Computed values

Calculations on Cu<sub>2</sub>CdSnSeTe<sub>3</sub> in Cm ([010] axis strained uniaxially by +1.5%) with GGA-PBEsol yield a frequency of the lowest Γ-point optical mode (negative values denote imaginary frequencies) of 42.10 cm-1. With r²SCAN, we obtain for BeAg₂TiS₄ in I-42m, #121 (-3% uniaxial strain parallel to [100]) an atomic volume of 20.1 A^3/atom.